Computed values

Q: What does r²SCAN give for Hf2IrGe (Pmc2_1)?
A: The current spin polarization P (majority minus minority) is 0.0 %.